Crystal, System, Theory, Remark, Result
P-4m2 Si3Ge doped with 1.5×10²¹ cm⁻³ Tl (4.17% of the Si sites), "ordered-alloy crystal, periodically repeated neutral dopant, C2v site next to 2 Si and 2 Ge, fixed undoped r2SCAN cell, no spin–orbit coupling", LAK on r²SCAN geometries, "not checked against measurements; another form is close in energy, and other methods may prefer it; the band is ill-defined at some k-points; the mass is rough, as the band is strongly mixed", band velocity at the Fermi surface normalized to the undoped band's (corrected for the dopant array's band folding) 0.96
amorphous In-Ga-Zn-O (In:Ga:Zn = 2:3:1), "O atom (bonded to 1 In, 2 Ga and 1 Zn; 3.67 Å from the defect) at interstitial H (charge -1; as H on metal; nearest metals Ga at 1.9 Å, Ga at 2.0 Å, In at 2.0 Å, Zn at 2.6 Å and In at 3.3 Å)", LAK on r²SCAN geometries, such values missed their lab check; a learned potential made the glass; usually not the lowest form at this charge, electric quadrupole coupling constant C_Q of the O-17 nucleus 3.77 MHz